Computed values

zinc-blende silicon carbide, Mn-on-C substitution, net charge +2 e, 3 unpaired e⁻, Mn relaxed off-site as in an interstitial-vacancy complex by r2SCAN → on-site force constant of Mn (softest direction) 14.2 eV/Å², on-site force constant of Mn (intermediate direction) 24.9 eV/Å², on-site force constant of Mn (stiffest direction) 24.9 eV/Å²
alpha-Al₂O₃, Mn_Al, net charge: -1, number of unpaired electrons: 5 by HSE06 → on-site force constant of Mn (softest direction) 11.8 eV/Å², on-site force constant of Mn (intermediate direction) 19.1 eV/Å², on-site force constant of Mn (stiffest direction) 19.1 eV/Å²
MgO (Fm-3m), Mn on Mg's site, neutral, 5 unpaired electrons by HSE06 → on-site force constant of Mn (in any direction) 12.1 eV/Å²